Calculated properties

[BLYP] NaIn2Br3 (Immm): bulk modulus K = 14 GPa